Computed values

Task: estimate the HSE result for an iron-on-magnesium substitution (Fe_Mg) in ordered Mg₀.₂₅Zn₀.₇₅Se (space group P4̄3m, #215) (an ordered alloy) (remark: this method missed its lab check on levels).
Answer: FWHM at 300 K of the luminescence from electron capture by a centre of charge +1 0.30 eV

Task: estimate the LAK with a full core hole on r²SCAN geometries result for an O atom (neighbours Zn at 1.87 Å (which has 4 O), Zn at 1.89 Å (4 O), Zn at 1.89 Å (4 O)) in amorphous In-Zn oxide (In:Zn = 1:5) (defect-free, quenched sample 1, rearranged to a lower form, 1 eV broadening, energy scale calibrated to ZnO's measured peak) (remark: not checked against measurements; a learned potential made the glass).
Answer: maximum cross-section σ_max of the 1st of 3 O K-edge absorption peaks 0.86 Mb, O K-edge XANES peak height (absolute cross section, 2nd of 3 peaks) 0.72 Mb and σ_peak (O K-edge XAS, peak 3 of 3) 0.49 Mb

Q: What does r²SCAN+rVV10 give for the reaction H(surface) + HF(g) → F(surface) + H2(g) on diamond(100)-(2×1), with one H on each dimer atom, after replacing 4.0 H per nm² by F (1.01 nm² cell) (remark: this method missed its lab check on metals)?
A: The mean differential reaction energy over the range from zero to this coverage is 0.66 eV and the mean differential reaction energy over the coverage step from 1.0 per nm² to this coverage is 0.66 eV.

Q: What does HSE06 ΔSCF on r²SCAN+rVV10 geometries give for an N atom (bonded to 2 C and Si) of intact adsorbed SiH3(NiPr2) on hydroxylated monoclinic ZrO₂(1̄11) surface (4.5 bridging OH/nm²) (coverage 0.75 per nm²) (remark: its lab check passed, but had no case like this; a bond of the surface opens)?
A: The BE(N 1s) relative to E_vac of the surface prior to adsorption (single-line experimental calibration) is 402.00 eV.

Task: estimate the r²SCAN result for Pca2_1 Hf₀.₅Zr₀.₅O₂:(Al,Gd) with 6.25% Al and 6.25% Gd on the cation sublattice and 3.12% charge-compensating V_O on the O sublattice (stress-free, one quasi-random Hf14Zr14Al2Gd2O62 cell, lowest unconstrained path found for polarization reversal in 32 formula units) (remark: not checked against measurements).
Answer: polarization reversal barrier 50.8 meV per formula unit

Task: estimate the r²SCAN result for a Zn atom (bonded to 4 O; 2.96 Å from the defect) at interstitial H (charge -1; as H on metal; nearest metals Ga at 1.6 Å, Ga at 2.7 Å, Zn at 2.8 Å, Zn at 3.0 Å and Ga at 3.0 Å) in amorphous oxide of Ga and Zn in the atomic ratio 2:1 (remark: such values missed their lab check; a learned potential made the glass; usually not the lowest form at this charge; includes a lasting rearrangement of the glass).
Answer: nuclear quadrupole coupling constant C_Q of ⁶⁷Zn 27.3 MHz and asymmetry parameter of the nuclear quadrupole interaction 0.24

Q: What does LAK on r²SCAN geometries give for a Zn atom (bonded to 4 O; 3.25 Å from the defect) at interstitial H (charge -1; as H on metal; nearest metals Ga at 1.6 Å, Zn at 2.2 Å, Ga at 2.5 Å, Zn at 2.9 Å and Zn at 3.0 Å) in amorphous oxide of Ga and Zn in the atomic ratio 1:1 (remark: such values missed their lab check; a learned potential made the glass; usually not the lowest form at this charge)?
A: The nuclear quadrupole coupling constant C_Q of ⁶⁷Zn is -31.6 MHz.

Q: What does r²SCAN give for diffusion of the interstitial F along the coincidence interface of Al3Sc(111) with O-terminated α-quartz SiO2(0001) (matched at 3:4 surface cells, rotated by 30°, SiO2 strained by 1.7% and 1.7%) (remark: this method missed its lab check; an idealized interface; a lower structure may exist)?
A: The segregation energy relative to the same defect in bulk Al₃Sc (negative = favourable) is -3.62 eV.

Q: What does r²SCAN give for B3-type AlN with cation-site occupancies of 8.33% Li and 16.7% Ti (stress-free, one quasi-random Al36Ti8Li4N48 cell) (remark: not checked against measurements)?
A: The lattice constant a is 4.424 Å.

Q: What does rev-vdW-DF2 give for a bilayer of ZrSSe (Se-Zr-S from the bottom) on ZrSSe (S-Zr-Se from the bottom) in AbC BcA stacking (sites lettered from the bottom, anions in capitals) (remark: not checked against measurements; sensitive to the choice of valence shells)?
A: The relative energy with respect to AbC AbC stacking is 35.86 meV per unit cell and the interlayer distance between facing atomic planes is 3.165 Å.

Task: estimate the TASK on r²SCAN geometries result for diamond-cubic Si (Fd-3m) with 3.12% of its atoms replaced by S (1.5×10²¹ cm⁻³) (periodic array of neutral dopants, at the undoped r2SCAN lattice, no spin-orbit coupling) (remark: not checked against measurements; a negative gap means that bands overlap; its carriers are neither clearly free nor bound).
Answer: energy separation of filled and empty bands in the doped crystal at the calculated k-points -0.039 eV

Q: What does harmonic transition-state theory on r²SCAN+rVV10//rev-vdW-DF2 give for the formation of Cl* and H* from HCl* on Si-terminated tetragonal WSi₂(112) precovered with 7.2 × 10¹⁴ N atoms/cm² (1.24 nm² cell) (remark: the same calculation in rev-vdW-DF2 missed its lab check on clean surfaces' barriers; the surface itself rearranges; an adsorbed state may be short-lived; the saddle has no imaginary mode on a rigid slab)?
A: The log10 of the forward rate coefficient in s⁻¹ at 200 °C is 10.0, the log10 of the forward rate coefficient in s⁻¹ at 300 °C is 10.3 and the log10 of the forward rate coefficient in s⁻¹ at 400 °C is 10.5.

Q: What does LAK on r²SCAN geometries give for an O atom (bonded to 1 In, 1 Ga and 2 Zn; to 1 Ga and 2 Zn without the defect; 3.68 Å from the defect) at an O vacancy (charge 0; the missing O was bonded to 1 In, 1 Ga and 2 Zn; nearest metals Ga at 1.7 Å, Zn at 2.0 Å, In at 2.4 Å, Zn at 2.5 Å and Ga at 3.2 Å) in non-crystalline In–Ga–Zn oxide with [In]:[Ga]:[Zn] = 3:2:1 (remark: such values missed their lab check; a learned potential made the glass)?
A: The ¹⁷O quadrupolar coupling constant C_Q is 3.38 MHz.

Task: estimate the LAK on r²SCAN geometries result for an O atom (bonded to 1 In and 3 Zn; 3.34 Å from the defect) at interstitial H (charge -1; as a hydroxyl; nearest metals Zn at 2.5 Å, In at 2.5 Å, Zn at 2.6 Å, In at 2.7 Å and Zn at 2.7 Å) in amorphous oxide of In and Zn in the atomic ratio 1:3 (remark: such values missed their lab check; a learned potential made the glass; it may ionize in a larger cell; metals trap two of the electrons, and in HSE06 such forms are almost never as stable as charge +1).
Answer: ¹⁷O quadrupolar coupling constant C_Q 3.30 MHz

Q: What does rev-vdW-DF2 give for the band of the wag of NH2 bonded to Hf (mixed with the torsion of NH2 bonded to Hf; one mode per cell) at the reacting site after the step N-HfCl2(NH2)* + NH3 → N-HfCl(NH2)2* + HCl (earlier: HfCl4 binds at N-H and loses Cl as HCl, then NH3 replaces the grafted group's Cl with NH2, releasing HCl) on β-Si₃N₄(0001) surface terminated with 6.0 NH₂ and 6.0 NH per nm² (1.5 nm² cell) (remark: such values missed their lab check in r2SCAN+rVV10; the product may have lower forms; less sure, as it couples to atoms that were held)?
A: The vibrational frequency in the harmonic approximation is 471 cm⁻¹.

Task: estimate the r²SCAN+rVV10 result for a single Ti adatom on Cu(100) under 3% of biaxial compression.
Answer: shortest distance to an Cu atom at the most stable adsorption site 2.52 Å, elevation above the unadsorbed surface's outermost atom at the energetically lowest site 1.84 Å, Bader charge in the most favourable adsorption site 0.95 e and Hirshfeld spin moment (absolute value) of the adsorbed atom at its global-minimum adsorption site 1.86 μB

Q: What does r²SCAN+rVV10 give for the band of the N-C stretch of CH3 bonded to N (mixed with the N-C stretch of CH2 bonded to two Mo and N; one mode per cell) at the reacting site after the step NMe2* → MeN=CH2* + H* (earlier: NMe2 is adsorbed alone) on bare Mo(110) surface (1.1 nm² cell) (remark: the product may have lower forms)?
A: The mean bond length ⟨r⟩ of the stretching bonds is 1.463 Å, the Cartesian harmonic force constant k coupling the two atoms along their bond is 18.6 eV/Å² and the proportion of the band due to the named motion is 52 %.

Q: What does rev-vdW-DF2 with HSE06 band edges give for a bromine-on-selenium substitution (Br_Se) in antimonselite (antimony selenide) (on the 4c site with 3 Sb neighbours at a mean 2.76 Å, with the pure elements as reservoirs) (remark: a lower state may be missing; not checked against measurements)?
A: The formation energy for EF in the middle of the band gap is -0.40 eV and the ground-state defect charge for EF − EV = Eg/2 is 1 e.

Task: estimate the HSE result for interstitial H near the interface of SiO2 on relaxed Si0.25Ge0.75(001) (5.7 Å into the amorphous SiO2 from interface 2, bonded to 1 O at charge +1, bonded to 1 Si at charge -1) (remark: one site in one model; one charge is only metastable; its depth differs with its charge; this method missed its lab check).
Answer: Et − Ev (0/-1), Si₀.₂₅Ge₀.₇₅ -0.48 eV, E_CBM(Si₀.₂₅Ge₀.₇₅) − ε(0/-1) 1.31 eV, Fermi level above the amorphous SiO₂ VBM at which charge states 0 and -1 have equal formation energy 3.91 eV and Ec − E(0/-1), amorphous SiO₂ 3.56 eV

Task: estimate the collision-limit rate theory on ωB97M-V//ωB97X-D3(BJ) result for the gas-phase ligand exchange Hf(CH3O)4 + GeH4 → HfH(CH3O)3 + GeH3OCH3 (remark: not checked against measurements; no saddle was found, and the real rate may be far lower).
Answer: log10 of the upper-bound bimolecular rate constant in cm³/(molecule·s) at 100 °C (high-pressure limit) -27.1, log10 of the upper-bound bimolecular rate constant in cm³/(molecule·s) at 200 °C (high-pressure limit) -22.8, log10 of the upper-bound bimolecular rate constant in cm³/(molecule·s) at 300 °C (high-pressure limit) -20.0 and log10 of the upper-bound bimolecular rate constant in cm³/(molecule·s) at 400 °C (high-pressure limit) -18.0

Task: estimate the r²SCAN-D4//ωB97X-D3(BJ) result for the gas-phase dissociative electron attachment e⁻ + CoCp(C2Me2)(CO) → CoCp(CO)⁻ + MeC≡CMe (C2Me2: 2-butyne) (remark: not checked against measurements; the double hybrid and the other functionals disagree).
Answer: 0 K thermochemical limit for the reaction 0.25 eV

Q: What does r²SCAN+rVV10 give for the band of the P-H stretch of PH2 bonded to Si (2 modes per cell) at the reacting site after the step PH3(g) → PH2* + H* (at two bonded surface atoms (bare Si and bare Si)) on otherwise H-covered Si(110) (1.3 nm² cell) (remark: not checked against measurements; the product may have lower forms)?
A: The out-of-plane IR intensity per cell is 0.5 km/mol.

Q: What does rev-vdW-DF2 on r²SCAN+rVV10 geometries give for Cs single atom + V_S(top) in free-standing 1T-HfS₂ monolayer (remark: the same calculation in r2SCAN+rVV10 missed its lab check; may not be converged)?
A: The ETS (through-sheet penetration, free atom = 0) is 3.11 eV and the ΔETS for passing through the sheet (ref. adatom on pristine sheet) is 5.95 eV.

Task: estimate the r²SCAN+rVV10 with HSE06 band edges result for interstitial Pt in GaAlSb2 (space group P-4m2) (an ordered alloy, with the pure elements as reservoirs) (remark: a lower state may be missing; not checked against measurements).
Answer: formation energy for EF in the middle of the band gap 0.76 eV and ground-state defect charge for EF − EV = Eg/2 0.00 e